{"formula": "interstitial H at the Σ5 (310)[001] symmetric tilt grain boundary in fluorite CoSi2", "case": "number of solute atoms per unit GB area = 1.12 nm⁻²", "xc": "PBEsol + Landauer transport", "remark": "the same calculation in r2SCAN missed its lab check on pure metals' clean boundaries; a lower structure may exist; may not be converged", "specific resistance added to the clean boundary's [fΩ m²]": 0.16, "specific resistance [fΩ m²]": 2.38, "mean electron reflection probability [%]": 65.8, "Landauer conductance per area [×10¹⁵ S/m²]": 0.2761}
{"formula": "fluorinated (-111) face of monoclinic-phase HfO2 carrying 18.3 fluorine atoms per square nanometer", "case": "surface Hf atom (bonded to 3 O and 4 F, and to O of the adsorbate; 2.1 Å below the adsorbate-free surface's top heavy atom) beside intact adsorbed EtOH, adsorbed at an areal density of 0.76/nm²", "xc": "r2SCAN on r2SCAN+rVV10 geometries", "remark": "the surface is metastable, as it has a lower form; a bond of the surface opens", "Bader charge of Hf (ground state) [e]": 2.73, "Bader charge of Hf (with the core hole, counting its charge) [e]": 2.91}
{"formula": "rutile SnO2", "sg": "P42/mnm", "case": "F on O's site next to a vacancy of Sn, charge -2, spin 1/2, about C1 symmetry, nucleus: F with 2 Sn at 2.05 to 2.07 Å, part of the defect, 4.54 Å from the atom with the most spin", "xc": "PBEsol on HSE06 geometries", "remark": "in a test radical the isotropic part was over 25% off the all-electron value", "isotropic ¹⁹F hyperfine coupling a [MHz]": -0.31, "axial ¹⁹F hyperfine coupling b (A∥ = a + 2b) [MHz]": 0.75}
{"formula": "rock-salt hafnium nitride", "sg": "No. 225", "case": "(110) single crystal, in-plane transport perpendicular to [1-10], fully diffuse surface scattering (p = 0)", "xc": "r2SCAN + a Boltzmann size-effect model", "remark": "not checked against measurements; its bulk resistivity comes from a calculation that missed its lab check", "thin-film resistivity at 295 K (5 nm thick) [μΩ cm]": 20.8, "thin-film resistivity at 295 K (10 nm thick) [μΩ cm]": 18.0, "thin-film resistivity at 295 K (20 nm thick) [μΩ cm]": 16.6}